DFT results

* VIr (Cmcm): AM05 average DOS within approximately ±0.2 eV of the Fermi level 0.614 states/eV per atom
* Ca2Co2BSi (Immm, No. 71), (100)-plane biaxial strain: -3%: HISS average DOS within approximately ±0.2 eV of the Fermi level 0.249 states/eV per atom, mean in-plane stress (negative in compression) -5.690 GPa
* BaPd2Al (P6_3/mmc, No. 194): hybrid DFT (HSE06) average DOS within approximately ±0.2 eV of the Fermi level 0.329 states/eV per atom
* Sr2NiGe (R3m): OFR2 average DOS within approximately ±0.2 eV of the Fermi level 0.881 states/eV per atom, average band velocity magnitude at E_F 2.542 10⁵ m/s
* VC (Cmcm, No. 63), lattice parameters set to VB values: DFT (PBEsol) average DOS within approximately ±0.2 eV of the Fermi level 0.759 states/eV per atom, average band velocity magnitude at E_F 3.706 10⁵ m/s
* MoCuAl4 (I4/mmm): OFR2 average DOS within approximately ±0.2 eV of the Fermi level 0.157 states/eV per atom
* CrVCoSi (F-43m, No. 216): WC average DOS within approximately ±0.2 eV of the Fermi level 0.370 states/eV per atom, average band velocity magnitude at E_F 1.524 10⁵ m/s
* LaCo4Al3 (R-3m, No. 166), lattice parameters set to LaPt4Al3 values: DFT (LDA) average DOS within approximately ±0.2 eV of the Fermi level 1.087 states/eV per atom
* TiCoPtCu (F-43m, No. 216): hybrid DFT (HSE06) average DOS within approximately ±0.2 eV of the Fermi level 0.170 states/eV per atom, average band velocity magnitude at E_F 4.497 10⁵ m/s
* Ti3W2Ru (P4/mmm, No. 123): optB88-vdW average DOS within approximately ±0.2 eV of the Fermi level 1.137 states/eV per atom
* VW (Pm-3m): DFT (r2SCAN) average DOS within approximately ±0.2 eV of the Fermi level 0.826 states/eV per atom, average band velocity magnitude at E_F 5.723 10⁵ m/s, unscreened plasma energy averaged over polarisation directions 7.821 eV, mean ρ_0 × λ over crystal directions 5.664 10⁻¹⁶ Ω m², relative total energy (Cmmm phase taken as zero) -10.79 meV/atom
* Al3InSe4 (Pm-3m, No. 221), +1.6% uniaxial strain parallel to [110]: optB88-vdW (remark: doubtful) average DOS within approximately ±0.2 eV of the Fermi level 0.526 states/eV per atom
* SnN (P-62m, No. 189): r2SCAN+SOC average DOS within approximately ±0.2 eV of the Fermi level 0.137 states/eV per atom
* Sc2ZrMg (Pmm2): DFT (r2SCAN) average DOS within approximately ±0.2 eV of the Fermi level 1.345 states/eV per atom, average band velocity magnitude at E_F 1.965 10⁵ m/s, unscreened plasma energy averaged over polarisation directions 2.677 eV, mean ρ_0 × λ over crystal directions 15.44 10⁻¹⁶ Ω m²
* Pd4S (P-42_1c, No. 114), +1.2% uniaxial strain parallel to [100]: r2SCAN+SOC average DOS within approximately ±0.2 eV of the Fermi level 0.513 states/eV per atom, strain energy 0.874 meV/atom, uniaxial stress (+ tensile, − compressive) 1.609 GPa
* NbIrIn (P-62m, No. 189): vdW-DF-C09 average DOS within approximately ±0.2 eV of the Fermi level 0.433 states/eV per atom
* Pt2Pd3 (I4/mmm): rev-vdW-DF2 average DOS within approximately ±0.2 eV of the Fermi level 1.921 states/eV per atom
* LaZr3N4 (Pm-3m): DFT (LDA) average DOS within approximately ±0.2 eV of the Fermi level 0.332 states/eV per atom
* Hf3S2Se3Te (P3m1, No. 156), (0001)-plane biaxial strain: -0.8%: TASK average DOS within approximately ±0.2 eV of the Fermi level 0.113 states/eV per atom
* La3AuGa2 (P4/mmm, No. 123), (001)-plane biaxial strain: -0.75%: hybrid DFT (HSE06) average DOS within approximately ±0.2 eV of the Fermi level 0.712 states/eV per atom, strain energy 0.725 meV/atom, mean in-plane stress (negative in compression) -0.162 GPa
* NiCu2 (P-3m1, No. 164): vdW-DF2 average DOS within approximately ±0.2 eV of the Fermi level 0.648 states/eV per atom, average band velocity magnitude at E_F 4.526 10⁵ m/s
* Pt5Au (P-62m): hybrid DFT (HSE06) average DOS within approximately ±0.2 eV of the Fermi level 1.216 states/eV per atom
* Ba2IrO4 (I4/mmm), -0.5% uniaxial strain along [110]: DFT (r2SCAN) average DOS within approximately ±0.2 eV of the Fermi level 0.501 states/eV per atom, strain energy 0.210 meV/atom, uniaxial stress (+ tensile, − compressive) -0.887 GPa
* Ru2Al (P-3m1, No. 164), lattice parameters set to Cu2Al values: DFT (PBEsol) average DOS within approximately ±0.2 eV of the Fermi level 0.713 states/eV per atom, electron spin polarization in an energy window around E_F 3.17 %, maximum local spin moment 1.077 Bohr magnetons